Calculated properties

Compound	Symmetry	Case	Functional	Remark	Result
C₂InSc₄Sn	P6̄m2	lattice fixed to that of Ti₄InSnC₂	PET-OMAD-S (machine-learned potential)	-	G_Hill 84.86 GPa; Young's modulus (Voigt–Reuss–Hill average) 221.3 GPa; elastic stiffness constant C11 274.3 GPa; elastic stiffness constant C12 147.8 GPa; elastic stiffness constant C13 125.6 GPa; elastic stiffness constant C33 352.8 GPa
N₄Sc₃Ti₂	R3̄m	-	PBEsol+DMFT	-	max. long-lived d moment (PM state) 0.072 μ_B; largest instantaneous d-shell magnetic moment 1.394 μ_B; mass enhancement factor 1.077
NbS₄Se₄W₃	Imm2	-	PBEsol+DMFT	-	calculated bandgap energy 0.00 eV
GaGeMn	P4/nmm	+1.2% biaxial strain parallel to (001)	CHGNet 0.3.0 (machine-learned potential)	doubtful: it relaxed to a cell whose proportions differ from the given one's by over 8%	strain-induced change in total energy 1.404 meV atom⁻¹; average in-plane stress (tensile positive) 1.100 GPa
PtS₆SnV	Cm	-	PBEsol+DMFT	-	max. long-lived d moment (PM state) 1.132 μ_B; largest instantaneous d-shell magnetic moment 1.937 μ_B; mass enhancement factor 2.025
C₃H₃N₇O₃	P1̄	+0.8% biaxial strain parallel to (100)	r2SCAN+D3(BJ)	-	hole eff. mass (directional harmonic avg.) 4.090 m₀; strain-induced change in total energy 0.111 meV atom⁻¹; average in-plane stress (tensile positive) 0.210 GPa
Ga₄Mn₂Sc	I4/mmm	-	v2-sregTM	-	DOS within ~0.2 eV of EF 0.616 states/eV per atom; DOS spin polarization near EF -6.65 %; largest atomic spin magnetic moment 2.628 μ_B
InAlS3	P63/mmc	-1% biaxial strain in the (10-10) plane	HSE06@PBE	-	calculated bandgap energy 2.20 eV